When the reaction of Ta(NH₂)₃Cl₂ with NH₃ to form Ta(NH₂)₄Cl and HCl in the gas phase is calculated with ωB97X-D3(BJ), the reaction entropy at 298 K and 1 bar is 0.5 J/(mol K) and the zero-point contribution to the reaction enthalpy is -7.7 kJ/mol.